Calculated properties

- divanadium pentoxide (V2O5), sheet, under an in-plane biaxial strain of +0.75%: DFT (PBE) IP 8.72 eV